Simulation summary

Crystal  System  Functional  Remark  Nb 3d5/2 XPS binding energy referred to the vacuum level of the surface before adsorption and calibrated to a single measured peak [eV]
α-cristobalite SiO2(101) with 4.9 single silanols per nm²  Nb atom (bonded to 5 O, and to O of the surface) of intact adsorbed Nb(OEt)5, coverage 0.61 per nm²  PBEsol ΔSCF on r2SCAN+rVV10 geometries  its lab check passed, but had no case like this; its calibration, in a metal, may not carry over; less sure for a transition metal in a compound  211.60
silicon (100) surface in the 2×1 reconstruction with one hydrogen atom bonded to each dimer atom  Nb atom (bonded to H and 5 Cl) of intact adsorbed NbCl5, surface coverage 0.85 nm⁻²  PBEsol ΔSCF on r2SCAN+rVV10 geometries  its lab check passed, but had no case like this; its calibration, in a metal, may not carry over; less sure, as electrons probably drifted into a level that the hole pulls down; less sure for a transition metal in a compound  211.69